{"formula": "atomic Si adsorbed on Si-terminated tetragonal MoSi2(112) precovered with 14.5 O per nm²", "case": "supercell area of 1.24 nm²", "xc": "rev-vdW-DF2", "remark": "the surface itself rearranges; the layer rearranges into a higher form than its reference, and a lower one may exist; the layer has a lower arrangement that the search missed; may include a further rebuilding of the surface", "shortest bond from adsorbate Si to surface Mo [Å]": 2.41}